Calculated properties

| crystal | case | functional | remark | result |
|---|---|---|---|---|
| amorphous indium gallium zinc oxide with an atomic ratio of In:Ga:Zn = 5:1:3 | O atom (neighbours Zn at 1.92 Å (which has 4 O), Zn at 2.06 Å (4 O), In at 2.13 Å (5 O), In at 2.37 Å (6 O); 2.03 Å from the defect) at an O vacancy (charge +2; the missing O was bonded to 1 In and 3 Zn; nearest metals Zn at 2.2 Å, In at 2.2 Å, Zn at 2.3 Å, Zn at 2.3 Å and In at 2.8 Å) | LAK with a full core hole on r2SCAN geometries | such values missed their lab check; a learned potential made the glass | oxygen K-edge absorption threshold shift ΔE relative to the same atom in the absence of the defect 0.40 eV; centre-of-gravity shift of the O K-edge absorption spectrum with respect to the same atom in the defect-free cell 0.24 eV |
| amorphous In-Ga-Zn oxide (In:Ga:Zn = 1:4:1) | O atom (neighbours Ga at 1.83 Å (which has 4 O), Ga at 1.86 Å (3 O), In at 2.21 Å (6 O); 2.3 Å from the defect) at an O vacancy (charge 0; the missing O was bonded to 3 Ga; nearest metals Ga at 1.6 Å, Ga at 1.7 Å, Ga at 2.4 Å, Ga at 2.8 Å and Ga at 3.2 Å) | r2SCAN with a full core hole | such values missed their lab check; a learned potential made the glass | oxygen K-edge absorption threshold shift ΔE relative to the same atom in the absence of the defect -0.22 eV; centre-of-gravity shift of the O K-edge absorption spectrum with respect to the same atom in the defect-free cell -0.27 eV |
| amorphous indium gallium zinc oxide with an atomic ratio of In:Ga:Zn = 3:1:1 | O atom (of a hydroxyl; neighbours In at 2.17 Å (which has 5 O), In at 2.37 Å (6 O), In at 2.55 Å (6 O); H at 0.993 Å; 0.99 Å from the defect) at interstitial H (charge +1; as a hydroxyl; nearest metals In at 2.4 Å, Zn at 2.6 Å, In at 2.6 Å, In at 2.9 Å and Ga at 3.0 Å) | r2SCAN with half a core hole | such values missed their lab check; a learned potential made the glass | oxygen K-edge absorption threshold shift ΔE relative to the same atom in the absence of the defect 1.89 eV; centre-of-gravity shift of the O K-edge absorption spectrum with respect to the same atom in the defect-free cell 1.85 eV |
| amorphous InGaZnO4 | O atom (neighbours Ga at 1.84 Å (which has 4 O), Zn at 2.02 Å (4 O), In at 2.11 Å (5 O); 3.22 Å from the defect) at an O vacancy (charge +2; the missing O was bonded to 4 Zn; nearest metals Zn at 2.3 Å, Zn at 2.4 Å, Zn at 2.4 Å, Zn at 3.3 Å and Zn at 3.4 Å) | r2SCAN with a full core hole | such values missed their lab check; a learned potential made the glass | oxygen K-edge absorption threshold shift ΔE relative to the same atom in the absence of the defect -0.90 eV; centre-of-gravity shift of the O K-edge absorption spectrum with respect to the same atom in the defect-free cell 0.09 eV |
| amorphous Ga-Zn oxide (Ga:Zn = 1:5) | O atom (neighbours Zn at 1.93 Å (which has 3 O), Zn at 1.97 Å (4 O), Zn at 2.01 Å (4 O), Zn at 2.02 Å (4 O); 2.79 Å from the defect) at an O vacancy (charge 0; the missing O was bonded to 5 Zn; nearest metals Zn at 1.9 Å, Zn at 2.0 Å, Zn at 2.1 Å, Zn at 2.4 Å and Zn at 2.6 Å) | r2SCAN with half a core hole | such values missed their lab check; a learned potential made the glass | oxygen K-edge absorption threshold shift ΔE relative to the same atom in the absence of the defect -0.21 eV; centre-of-gravity shift of the O K-edge absorption spectrum with respect to the same atom in the defect-free cell -0.15 eV |
| amorphous In-Zn oxide (In:Zn = 1:2) | O atom (neighbours Zn at 2.02 Å (which has 5 O), Zn at 2.13 Å (5 O), In at 2.17 Å (5 O), In at 2.19 Å (5 O); 2.45 Å from the defect) at an O vacancy (charge 0; the missing O was bonded to 2 In and 3 Zn; nearest metals Zn at 2.0 Å, In at 2.0 Å, Zn at 2.1 Å, In at 2.2 Å and Zn at 2.5 Å) | r2SCAN with half a core hole | such values missed their lab check; a learned potential made the glass; it may ionize in a larger cell | oxygen K-edge absorption threshold shift ΔE relative to the same atom in the absence of the defect -0.41 eV; centre-of-gravity shift of the O K-edge absorption spectrum with respect to the same atom in the defect-free cell -0.14 eV |
| amorphous In-Ga-Zn oxide (In:Ga:Zn = 1:1:2) | O atom (neighbours Ga at 1.86 Å (which has 4 O), Zn at 2.07 Å (4 O), Zn at 2.19 Å (4 O), In at 2.20 Å (5 O); 2.89 Å from the defect) at an O vacancy (charge 0; the missing O was bonded to 1 In, 1 Ga and 2 Zn; nearest metals Zn at 1.8 Å, In at 1.9 Å, Zn at 1.9 Å, Ga at 2.5 Å and Zn at 3.4 Å) | r2SCAN with half a core hole | such values missed their lab check; a learned potential made the glass | oxygen K-edge absorption threshold shift ΔE relative to the same atom in the absence of the defect 0.03 eV; centre-of-gravity shift of the O K-edge absorption spectrum with respect to the same atom in the defect-free cell -0.28 eV |
| amorphous In-Ga oxide (In:Ga = 1:2) | O atom (neighbours Ga at 1.87 Å (which has 4 O), Ga at 1.89 Å (4 O), Ga at 1.93 Å (4 O); 1.67 Å from the defect) at an O vacancy (charge +2; the missing O was bonded to 1 In and 2 Ga; nearest metals Ga at 2.0 Å, Ga at 2.1 Å, In at 2.2 Å, Ga at 3.3 Å and Ga at 3.5 Å) | r2SCAN with a full core hole | such values missed their lab check; a learned potential made the glass | oxygen K-edge absorption threshold shift ΔE relative to the same atom in the absence of the defect 0.17 eV; centre-of-gravity shift of the O K-edge absorption spectrum with respect to the same atom in the defect-free cell -0.37 eV |
| amorphous In-Ga oxide (In:Ga = 1:5) | O atom (neighbours Ga at 1.82 Å (which has 4 O), Ga at 1.97 Å (4 O), In at 2.10 Å (5 O); 2.28 Å from the defect) at an O vacancy (charge +2; the missing O was bonded to 1 In and 2 Ga; nearest metals Ga at 2.2 Å, In at 2.3 Å, Ga at 2.7 Å, Ga at 2.9 Å and Ga at 3.3 Å) | LAK with a full core hole on r2SCAN geometries | such values missed their lab check; a learned potential made the glass | oxygen K-edge absorption threshold shift ΔE relative to the same atom in the absence of the defect -1.27 eV; centre-of-gravity shift of the O K-edge absorption spectrum with respect to the same atom in the defect-free cell -0.22 eV |
| a-Ga-Zn-O (cation ratio Ga:Zn = 2:1) | O atom (neighbours Ga at 1.82 Å (which has 4 O), Ga at 1.91 Å (4 O), Ga at 1.92 Å (4 O); 1.72 Å from the defect) at an O vacancy (charge +2; the missing O was bonded to 2 Ga and 1 Zn; nearest metals Ga at 1.8 Å, Zn at 2.3 Å, Ga at 2.4 Å, Ga at 3.1 Å and Ga at 3.1 Å) | LAK with a full core hole on r2SCAN geometries | such values missed their lab check; a learned potential made the glass | oxygen K-edge absorption threshold shift ΔE relative to the same atom in the absence of the defect 0.27 eV; centre-of-gravity shift of the O K-edge absorption spectrum with respect to the same atom in the defect-free cell 0.04 eV |
| amorphous indium gallium zinc oxide with an atomic ratio of In:Ga:Zn = 5:1:6 | O atom (of a hydroxyl; neighbours Zn at 1.98 Å (which has 4 O), Zn at 2.00 Å (4 O), In at 2.20 Å (5 O); H at 1.007 Å; 1.01 Å from the defect) at interstitial H (charge +1; as a hydroxyl; nearest metals Zn at 2.4 Å, Zn at 2.4 Å, In at 2.6 Å, Ga at 2.7 Å and In at 2.9 Å) | r2SCAN with a full core hole | such values missed their lab check; a learned potential made the glass | oxygen K-edge absorption threshold shift ΔE relative to the same atom in the absence of the defect 2.16 eV; centre-of-gravity shift of the O K-edge absorption spectrum with respect to the same atom in the defect-free cell 1.00 eV |
| amorphous In-Ga-Zn oxide (In:Ga:Zn = 3:2:1) | O atom (neighbours Ga at 1.88 Å (which has 4 O), Ga at 1.95 Å (3 O), Zn at 2.01 Å (5 O), In at 2.32 Å (5 O); 2.52 Å from the defect) at an O vacancy (charge 0; the missing O was bonded to 2 In, 1 Ga and 1 Zn; nearest metals Zn at 1.5 Å, Ga at 1.7 Å, In at 2.2 Å, In at 2.7 Å and In at 3.2 Å) | LAK with a full core hole on r2SCAN geometries | such values missed their lab check; a learned potential made the glass | oxygen K-edge absorption threshold shift ΔE relative to the same atom in the absence of the defect -0.64 eV; centre-of-gravity shift of the O K-edge absorption spectrum with respect to the same atom in the defect-free cell -0.26 eV |
| a-Ga-Zn-O (cation ratio Ga:Zn = 1:1) | O atom (neighbours Ga at 1.81 Å (which has 4 O), Ga at 1.81 Å (4 O), Zn at 2.07 Å (4 O); 3.29 Å from the defect) at an O vacancy (charge +2; the missing O was bonded to 2 Ga and 1 Zn; nearest metals Ga at 1.6 Å, Ga at 2.0 Å, Zn at 2.0 Å, Zn at 3.0 Å and Zn at 3.4 Å) | LAK with a full core hole on r2SCAN geometries | such values missed their lab check; a learned potential made the glass; includes a lasting rearrangement of the glass | oxygen K-edge absorption threshold shift ΔE relative to the same atom in the absence of the defect -0.08 eV; centre-of-gravity shift of the O K-edge absorption spectrum with respect to the same atom in the defect-free cell 0.39 eV |
| amorphous In-Zn oxide (In:Zn = 5:1) | O atom (neighbours In at 2.17 Å (which has 5 O), In at 2.20 Å (5 O), In at 2.29 Å (5 O), In at 2.45 Å (5 O); 2.4 Å from the defect) at an O vacancy (charge +2; the missing O was bonded to 3 In; nearest metals In at 2.5 Å, In at 2.6 Å, In at 2.6 Å, In at 3.4 Å and In at 3.4 Å) | LAK with a full core hole on r2SCAN geometries | such values missed their lab check; a learned potential made the glass | oxygen K-edge absorption threshold shift ΔE relative to the same atom in the absence of the defect 0.03 eV; centre-of-gravity shift of the O K-edge absorption spectrum with respect to the same atom in the defect-free cell -0.25 eV |
| a-Ga-Zn-O (cation ratio Ga:Zn = 5:1) | O atom (neighbours Ga at 1.94 Å (which has 3 O), Zn at 2.01 Å (4 O), Ga at 2.03 Å (4 O), Ga at 2.05 Å (5 O); 2.3 Å from the defect) at an O vacancy (charge 0; the missing O was bonded to 3 Ga; nearest metals Ga at 1.5 Å, Ga at 1.6 Å, Ga at 2.1 Å, Ga at 3.6 Å and Ga at 3.7 Å) | r2SCAN with a full core hole | such values missed their lab check; a learned potential made the glass | oxygen K-edge absorption threshold shift ΔE relative to the same atom in the absence of the defect -0.45 eV; centre-of-gravity shift of the O K-edge absorption spectrum with respect to the same atom in the defect-free cell -0.23 eV |
| amorphous indium gallium zinc oxide with an atomic ratio of In:Ga:Zn = 2:3:1 | O atom (of a hydroxyl; neighbours Ga at 1.88 Å (which has 5 O), In at 2.21 Å (6 O); H at 0.971 Å; 0.97 Å from the defect) at interstitial H (charge +1; as a hydroxyl; nearest metals Ga at 2.4 Å, In at 2.4 Å, Zn at 2.5 Å, Ga at 2.6 Å and Ga at 2.9 Å) | r2SCAN with half a core hole | such values missed their lab check; a learned potential made the glass | oxygen K-edge absorption threshold shift ΔE relative to the same atom in the absence of the defect 2.31 eV; centre-of-gravity shift of the O K-edge absorption spectrum with respect to the same atom in the defect-free cell 1.11 eV |
| amorphous In-Ga oxide (In:Ga = 3:1) | O atom (of those within 4 Å) whose 1s level changes most at an O vacancy (charge +2) | r2SCAN with a full core hole | such values missed their lab check; a learned potential made the glass; some sites aren't minima in HSE06; some sites include a lasting rearrangement of the glass | O K-edge XANES onset energy shift with respect to the same atom in the defect-free host, 35-site average -0.14 eV; chemical shift of the O K absorption edge onset relative to the same atom with no defect (bottom of the range over 35 sites) -0.77 eV; O K-edge absorption onset shift relative to the same atom without the defect, maximum over 35 sites 0.62 eV; standard deviation (1σ) of the O K-edge absorption onset shift over 35 sites 0.32 eV; avg. O K-edge XAS ΔE$_{onset}$ (7 sites bonded to 2 In + 1 Ga, ref. same atom without defect) -0.25 eV; avg. O K-edge XAS ΔE$_{onset}$ (6 sites bonded to 2 In + 2 Ga, ref. same atom without defect) 0.00 eV |
| amorphous In-Ga-Zn oxide (In:Ga:Zn = 10:1:1) | O atom (of a hydroxyl; neighbours In at 2.25 Å (which has 6 O), In at 2.27 Å (6 O), In at 2.28 Å (6 O); H at 0.983 Å; 0.98 Å from the defect) at interstitial H (charge +1; as a hydroxyl; nearest metals In at 2.8 Å, In at 2.9 Å, In at 2.9 Å, In at 3.0 Å and In at 3.0 Å) | LAK with a full core hole on r2SCAN geometries | such values missed their lab check; a learned potential made the glass; includes a lasting rearrangement of the glass | oxygen K-edge absorption threshold shift ΔE relative to the same atom in the absence of the defect 1.75 eV; centre-of-gravity shift of the O K-edge absorption spectrum with respect to the same atom in the defect-free cell 1.18 eV |
| a-In-Ga-O (cation ratio In:Ga = 2:1) | O atom (neighbours Ga at 1.85 Å (which has 4 O), In at 2.08 Å (5 O), In at 2.31 Å (5 O); 2.19 Å from the defect) at an O vacancy (charge +2; the missing O was bonded to 2 In and 2 Ga; nearest metals In at 2.1 Å, Ga at 2.2 Å, In at 2.2 Å, Ga at 2.5 Å and Ga at 3.7 Å) | r2SCAN with half a core hole | such values missed their lab check; a learned potential made the glass | oxygen K-edge absorption threshold shift ΔE relative to the same atom in the absence of the defect -0.78 eV; centre-of-gravity shift of the O K-edge absorption spectrum with respect to the same atom in the defect-free cell -0.23 eV |
| amorphous indium gallium zinc oxide with an atomic ratio of In:Ga:Zn = 4:2:3 | O atom (neighbours Ga at 1.90 Å (which has 4 O), Zn at 1.96 Å (4 O), In at 2.13 Å (5 O), Zn at 2.14 Å (4 O); 2.1 Å from the defect) at an O vacancy (charge +2; the missing O was bonded to 1 Ga and 2 Zn; nearest metals Zn at 2.0 Å, Ga at 2.1 Å, Zn at 2.3 Å, In at 3.5 Å and Ga at 3.6 Å) | r2SCAN with a full core hole | such values missed their lab check; a learned potential made the glass | oxygen K-edge absorption threshold shift ΔE relative to the same atom in the absence of the defect 0.97 eV; centre-of-gravity shift of the O K-edge absorption spectrum with respect to the same atom in the defect-free cell -0.35 eV |
| amorphous In-Ga-Zn oxide (In:Ga:Zn = 2:2:1) | O atom (of a hydroxyl; neighbours Zn at 1.99 Å (which has 4 O), In at 2.12 Å (6 O), In at 2.55 Å (6 O); H at 0.985 Å; 0.98 Å from the defect) at interstitial H (charge +1; as a hydroxyl; nearest metals Zn at 2.5 Å, Zn at 2.7 Å, Ga at 2.8 Å, In at 2.8 Å and In at 2.9 Å) | LAK with a full core hole on r2SCAN geometries | such values missed their lab check; a learned potential made the glass | oxygen K-edge absorption threshold shift ΔE relative to the same atom in the absence of the defect 2.44 eV; centre-of-gravity shift of the O K-edge absorption spectrum with respect to the same atom in the defect-free cell 1.01 eV |
| amorphous indium gallium zinc oxide with an atomic ratio of In:Ga:Zn = 1:3:6 | O atom (neighbours Ga at 1.81 Å (which has 4 O), Zn at 1.90 Å (4 O), Zn at 1.97 Å (4 O); 2.46 Å from the defect) at an O vacancy (charge 0; the missing O was bonded to 2 Ga and 2 Zn; nearest metals Ga at 1.5 Å, Zn at 1.6 Å, Zn at 2.3 Å, Ga at 2.7 Å and Ga at 3.5 Å) | LAK with a full core hole on r2SCAN geometries | such values missed their lab check; a learned potential made the glass | oxygen K-edge absorption threshold shift ΔE relative to the same atom in the absence of the defect -0.35 eV; centre-of-gravity shift of the O K-edge absorption spectrum with respect to the same atom in the defect-free cell -0.13 eV |
| amorphous indium gallium zinc oxide with an atomic ratio of In:Ga:Zn = 1:2:1 | O atom (neighbours Ga at 1.94 Å (which has 5 O), Ga at 1.98 Å (5 O), Zn at 1.99 Å (4 O), Zn at 2.48 Å (4 O); 2.53 Å from the defect) at an O vacancy (charge 0; the missing O was bonded to 1 In and 2 Zn; nearest metals Zn at 1.6 Å, In at 1.6 Å, Zn at 1.9 Å, Ga at 3.4 Å and Ga at 3.6 Å) | r2SCAN with a full core hole | such values missed their lab check; a learned potential made the glass | oxygen K-edge absorption threshold shift ΔE relative to the same atom in the absence of the defect -0.62 eV; centre-of-gravity shift of the O K-edge absorption spectrum with respect to the same atom in the defect-free cell -0.16 eV |
| amorphous In-Zn oxide (In:Zn = 1:5) | O atom (of a hydroxyl; neighbours Zn at 1.99 Å (which has 4 O), Zn at 2.15 Å (4 O), Zn at 2.18 Å (5 O); H at 0.997 Å; 1.0 Å from the defect) at interstitial H (charge +1; as a hydroxyl; nearest metals Zn at 2.2 Å, Zn at 2.4 Å, Zn at 2.6 Å, Zn at 2.7 Å and In at 2.8 Å) | LAK with a full core hole on r2SCAN geometries | such values missed their lab check; a learned potential made the glass | oxygen K-edge absorption threshold shift ΔE relative to the same atom in the absence of the defect 2.19 eV; centre-of-gravity shift of the O K-edge absorption spectrum with respect to the same atom in the defect-free cell 0.78 eV |